When HfTa2C3 [Immm] is calculated with MACE-MPA-0 (machine-learned potential) (remark: without LO-TO splitting), the highest-frequency Γ mode without LO–TO splitting is 659 cm-1.
When a neutral Cr vacancy in MnCr2S4 [Fd-3m, #227] (supercell of 28 atoms) is calculated with PBEsol, the average displacement of first-nearest-neighbor atoms away from the defect site is 0.116 Å and the maximum atomic displacement in the host lattice is 0.137 Å.
When a (11-20)-oriented surface of MgZnO2 [P3m1, #156] (6.6 Å thick) is calculated with PBE, the specific surface energy is 1.1 J m⁻².
When LaYTaNbO8 [C2, #5] is calculated with MACE-MPA-0+D3(BJ) (machine-learned potential), the average volume per atom is 13 Å^3/atom.